Computed values

gaseous TiCl3(SMe), name: trichloro(methanethiolato)titanium | PBE0-D3(BJ)//ωB97X-D3(BJ) (remark: not checked against measurements) | vertical ionization energy 9.61 eV | adiabatic ionization energy 9.14 eV | vertical EA 2.13 eV | electron affinity E(optimized neutral) − E(optimized anion) 2.61 eV | vertical detachment energy of the anion 2.94 eV
gas-phase reaction PH2(tBu) + HF → PH2F + isobutane | ωB97M-V//PBE0-D3(BJ) (remark: not checked against measurements; the barrier from the reactants' complex may be much higher) | enthalpy of activation at 298 K (one step, relative to separated reactants) 257.4 kJ/mol | Gibbs free energy of activation at 298 K and 1 bar (one step, relative to separated reactants) 298 kJ/mol | Gibbs free energy of activation at 500 K and 1 bar (one step, relative to separated reactants) 327 kJ/mol | Gibbs free energy of activation at 700 K and 1 bar (one step, relative to separated reactants) 356 kJ/mol
gas-phase reaction GaH2(SiMe3) → GaH + SiHMe3 | PBE0-D3(BJ) (remark: not checked against measurements) | Δ‡H at 298 K (one step) 131.4 kJ/mol | entropy of activation at 298 K and 1 bar (one step) -19 J/(mol K)
reactant complex of the gas-phase reaction HfCpCl3 + SiH3OH → Hf(OSiH3)CpCl2 + HCl, singlet; second reactant: a molecular model of a lone silanol, in its smallest model; surface modeled: silica | r2SCAN-D4//ωB97X-D3(BJ) (remark: not checked against measurements) | ΔH_298 with respect to the isolated reactants -41.0 kJ/mol
ZrCl$_4$ adsorbed on Si(100)-(2×1) with one OH and one H per dimer, all OH on the same side of the row, not dissociated, surface concentration 0.85E14 cm-2 | r2SCAN+rVV10 | E$_{def}$(surface) 0.26 eV | adsorbate contribution to the deformation energy 0.54 eV | interaction energy of adsorbate and substrate frozen in their adsorbed geometries -2.05 eV | non-local van der Waals contribution to the adsorption energy -0.43 eV | ΔZPE of adsorption 0.02 eV | highest harmonic vibrational frequency of the adsorbate 381 1/cm
wurtzite aluminium nitride [P6$_3$mc], B–Ge complex ($\mathrm{B_{Al}}$–$\mathrm{Ge_{Al}}$), global-minimum configuration found for each charge state | DFT-r2SCAN (remark: its two charges lie on unlike sites or axes; not checked against measurements) | charge-state transition level (1+/1-) referenced to the VBM 3.86 eV | shift per unit pressure of the (+1/-1) defect level measured from the valence band edge, E$_T$ − E$_V$ 40 meV/GPa | pressure coefficient of E$_C$ − ε(+1/-1) 2 meV/GPa
the asymmetric 43.2° grain boundary (5 -8 4)/(-10 -2 1) (Σ35) in CsCl-type IrAl | PBEsol + Landauer transport (remark: the same calculation in r2SCAN missed its lab check on pure metals' clean boundaries; a form of nearly equal energy has another resistance; may not be converged) | AR 6.72 fΩ m² | average reflection probability R for electrons incident from the (5 $\bar{8}$ 4) grain 68.3 % | average reflection probability R for electrons incident from the ($\bar{1}$0 $\bar{2}$ 1) grain 69.6 % | ballistic Landauer conductance per unit area 0.1026 ×10¹⁵ S/m²
monoclinic hafnium(IV) oxide [P2$_1$/c], Rh in an interstitial position ($\mathrm{Rh_{i}}$), net magnetization 1 μB (q = +2), 0 μB (q = +1) | DFT-r2SCAN (remark: the host also self-traps holes; such values missed their lab check) | full width at half maximum of the emission band at 0 K for hole capture at charge +1 0.46 eV
Rh$_2$Si$_3$Y$_3$ [Cmcm], r2SCAN-relaxed structure, a < b < c | r2SCAN + spin-orbit coupling | Sharvin conductance per unit area through the (001) plane 0.183 ×10¹⁵ S/m² | Sharvin conductance per unit area through the (100) plane 0.319 ×10¹⁵ S/m² | Sharvin conductance per unit area through the (010) plane 0.227 ×10¹⁵ S/m² | Sharvin conductance per unit area through the (110) plane 0.312 ×10¹⁵ S/m² | Sharvin conductance per unit area through the (101) plane 0.316 ×10¹⁵ S/m² | Sharvin conductance per unit area through the (011) plane 0.224 ×10¹⁵ S/m²
wurtzite GaN containing 8.33 at.% boron relative to total cations, (0001) film, biaxial strain ε = +3%, one quasi-random cation arrangement in a Ga$_{44}$B$_4$N$_{48}$ cell | DFT-r2SCAN (remark: not checked against measurements) | a 3.226 Å | lattice constant c 5.031 Å
amorphous Ga-Zn oxide (Ga:Zn = 2:1), Ga atom (bonded to 4 O; 2.44 Å from the defect) at an O vacancy holding one H (charge -1; as H on metal; the missing O was bonded to 2 Ga and 2 Zn; nearest metals Ga at 1.1 Å, Ga at 1.7 Å, Zn at 2.5 Å, Ga at 3.2 Å and Zn at 3.4 Å) | DFT-r2SCAN (remark: such values missed their lab check; a learned potential made the glass; metals trap two of the electrons, and in HSE06 such forms are almost never as stable as charge +1; includes a lasting rearrangement of the glass) | ⁷¹Ga NMR quadrupolar coupling parameter C_Q 21.2 MHz | quadrupole asymmetry parameter η 0.61
HCl adsorbed on chlorinated α-Al2O3(0001), with 5.1 terminal Cl and 5.1 bridging OH per nm², not dissociated, surface concentration 0.73E14 cm-2 | ωB97M-V//r2SCAN+rVV10 (remark: not checked against measurements) | ΔE$_{ads}$ (negative means binding) -0.15 eV
cubic diindium trioxide, Ga–O complex ($\mathrm{Ga_{In}}$–$\mathrm{O_{i}}$), q = +2, point group C1 | PBEsol at r2SCAN's lattice | mean O–O distance (defect O to 2 neighbours) 1.446 Å
unimolecular decomposition of ZrOI(g) to ZrI(g) and O(g) | r2SCAN-D4//ωB97X-D3(BJ) (remark: not checked against measurements; a ground state's spin is unsure) | bond cleavage energy at 0 K 7.82 eV
amorphous SiO$_2$ surface bearing 4.1 OH groups per nm², reaction [C5H9O2]* + HfCp(NMe2)3 → NMe2* + [C5H9O2]Hf(C5H5)(NMe2)2 (HfCp(NMe2)3 = (cyclopentadienyl)tris(dimethylamido)hafnium) at a full inhibitor layer of pivalic acid (bound by tBuCOOH + OH* → C5H9O2* + H2O; 2.8 per nm²), 1.45 nm² of surface per supercell | rev-vdW-DF2//r2SCAN+rVV10 (remark: not checked against measurements; a spectator ligand has slipped on or left its metal; one patch of a glass that a learned potential made; the slab has a lower form) | apparent barrier (transition state vs. separated reactants) 1.57 eV | activation barrier from the adsorbed state 2.40 eV
4H-SiC [P63mc], P on Si's site next to interstitial F, in its lowest form at each charge | DFT-HSE06 (remark: not checked against measurements) | relaxation volume in charge state 0 6.0 Å³ | rate of change of formation energy with (001) in-plane biaxial tensile strain at charge 0 -144 meV/% | strain derivative of the defect formation energy for uniaxial stress along [100] (tensile strain positive), charge state 0, minimum over defect orientations -62 meV/% | strain sensitivity of the defect formation energy under [100] uniaxial tensile stress, signed maximum over orientations (q = 0) -47 meV/%